Q: What does r²SCAN give for a Ga atom (bonded to 5 O; 3.66 Å from the defect) at an O vacancy holding one H (charge -1; as H on metal; the missing O was bonded to 3 In and 1 Ga; nearest metals Ga at 1.8 Å, In at 2.2 Å, In at 2.4 Å, In at 2.7 Å and Ga at 2.8 Å) in amorphous indium gallium oxide with an atomic In:Ga ratio of 1:2 (remark: not checked against measurements; a learned potential made the glass; metals trap two of the electrons, and in HSE06 such forms are almost never as stable as charge +1; includes a lasting rearrangement of the glass; without the cell's charged background, about 0.2 eV higher per unit of positive charge; with the core hole its sign may differ)?
A: The initial-state Ga 1s binding-energy shift (relative to its element's mean in the defect-free film) is -0.08 eV and the initial-state Ga 1s binding-energy shift (relative to the same atom without the defect) is 0.12 eV.